Compound, Symmetry, Method, Remark, Energy of mixing from NaBa4Ta3O12 and NaSr4Ta3O12 in the Im-3m structure [meV/atom]
Ta₃Sr₃BaNaO₁₂, "R3̄m, No. 166", MACE-MPA-0 (machine-learned potential), doubtful: the cell and its end members may not have kept one structure, 1.636
Ta₃Sr₂Ba₂NaO₁₂, "Fmmm, No. 69", TM, doubtful: it includes the strain energy of another functional's geometry, 1.881